DFT results

With r2SCAN on r2SCAN+rVV10 geometries, we obtain for a Ru atom (in C9H9O3Ru; bonded to 7 C) of the adsorbed product of the step Ru(dmbd)(CO)3 → C9H9O3Ru* + H* (Ru(dmbd)(CO)3 dissociates at a C-H bond of one of the diene's methyls; dmbd = 2,3-dimethylbutadiene) on Ru(0001), with a quarter layer of O in hcp hollows (2×2) (coverage 0.99 per nm²) (remark: the product may have lower forms) a Bader atomic charge q(Ru) in the electronic ground state of 0.66 e, a Bader charge on Ru in the core-hole state, including the charge of the hole of 0.28 e and a ΔN_Bader of the adsorbate (core-hole state minus ground state, overestimates charge transfer) of 0.97.
With r2SCAN on r2SCAN+rVV10 geometries, we obtain for a surface Ru atom (bonded to H, 6 Al and 4 Ru, and to Al of the adsorbate; 0.1 Å above the adsorbate-free surface's top heavy atom) beside intact adsorbed AlHMe2 on clean (110) surface of RuAl (coverage 1.00 × 10¹⁴ cm⁻²) (remark: partly dissociated, with a bond stretched by over 18%; at best metastable, as a reacted form is lower) a Bader atomic charge q(Ru) in the electronic ground state of -1.96 e and a Bader charge on Ru in the core-hole state, including the charge of the hole of -1.80 e.